Simulation summary

Within DFT-PBEsol, Ag2CaBaAsP (C2/m) is found to have a formation energy of -0.79 eV atom⁻¹. Within SCAN+rVV10, Sn3Ge2Si3 (P3m1) is found to have a formation energy of 0.19 eV atom⁻¹. Within DFT (r2SCAN), zinc metagermanate (Amm2) is found to have a formation energy of -1.68 eV atom⁻¹. Within r²SCAN+D3(BJ), Zr2VS2Se4 (P3m1) is found to have a formation energy of -1.37 eV atom⁻¹. Within DFT-PBEsol, Ga2In2PSb3 (P3m1) is found to have a formation energy of -0.10 eV atom⁻¹. Zn3HgSe2Te2 (P3m1) was studied in r²SCAN+rVV10 (remark: doubtful: it includes the strain energy of another functional's geometry), where its formation energy equals -0.50 eV atom⁻¹. Within DFT-PBEsol, Pr2Ag2ZnHgGa4 (C222) is found to have a formation energy of -0.41 eV atom⁻¹. TiNaK2OF5 (I4mm) was studied in r²SCAN+D3(BJ), where its formation energy equals -3.34 eV atom⁻¹.